When La4PdPSeS [P2/m] is calculated with MS1, the cell volume per atom is 27.5 Å^3/atom.
When tetragonal CsLiI2 (cesium lithium iodide) [P4/nmm, no. 129] is calculated with rev-vdW-DF2 (remark: without LO-TO splitting), the maximum zone-center phonon frequency (no LO-TO splitting) is 335 cm⁻¹.
When orthorhombic Ag-Zn-Sn compound Ag6ZnSn2 [Immm, no. 71] is calculated with HSE03, the density of states within about 0.4 eV of the Fermi energy is 0.298 states/eV per atom.
We ran HISS on the (100) surface of TaSiP [P4/nmm] (8.5 Å film) and found that its work function is 4.83 eV.
When orthorhombic TiVO4 (titanium vanadium oxide) [Pmc21, no. 26] is calculated with PET-OMat-S (machine-learned potential), the cell volume per atom is 16.8 Å^3/atom.
We ran EAM (force field) on tetragonal Zr-Ni-Ag compound Zr4NiAg [P4/mcc, no. 124] (remark: without LO-TO splitting) and found that its maximum zone-center phonon frequency (no LO-TO splitting) is 252 cm⁻¹.
We ran HSE12 on orthorhombic IrPdCoNiSi2 [Pmm2, no. 25] and found that its cell volume per atom is 12.1 Å^3/atom.
We ran PET-OMat-S (machine-learned potential) on a neutral Sn interstitial in NbSn2S6 [R-3] (36-atom cell, from the pure elements) (remark: doubtful: it includes the strain energy of another functional's geometry) and found that its E_f is -0.01 eV.
We ran HSE06 on the rhombohedral La-Y-Bi compound LaYBi2(11-20) surface [R-3m, no. 166] (9.1 Å thick film) and found that its ionization potential (IP) is 3.69 eV.
We ran HSE06 on YGa3Al2 [P-3m1] (remark: doubtful: it includes the strain energy of another functional's geometry) and found that its enthalpy of formation is -0.35 eV atom⁻¹.
When a neutral W_Ti center in monoclinic HfWTi2O8 (hafnium tungsten titanium oxide) [C2/m, no. 12] (supercell size: 36 atoms, reference: pure elements) is calculated with HSE06 (remark: doubtful: it includes the strain energy of another functional's geometry), the E_f is 4.56 eV.
When a Sn_Nb center in cubic Ti-Nb-Mo compound TiNb2Mo [Fm-3m, no. 225] (1 out of 32) is calculated with rMS-RPBEl, the density of states within about 0.4 eV of the Fermi energy is 1.317 states/eV per atom.
When Zn substituting for Cu in RbK3Cu2As2 [Pm] (1 in 8) is calculated with HSE06, the computed largest gap near EF is 1.270 eV and the computed E_LUMO − E_HOMO is 0.000 eV.
We ran PBEsol on a Hf_Nb center in L12 NbRu3 (1 out of 8) and found that its density of states within about 0.4 eV of the Fermi energy is 1.120 states/eV per atom.
We ran HSE06 on a neutral V_As center (site 2 of 3) in monoclinic GaAlBAs3 [Cm, no. 8] (36 atoms/cell) and found that its computed largest gap near EF is 0.714 eV and its computed E_LUMO − E_HOMO is 0.000 eV.
We ran r2SCAN on orthorhombic Ba-Au-Sn compound Ba2Au2Sn [Immm, no. 71] and found that its cell volume per atom is 30.5 Å^3/atom.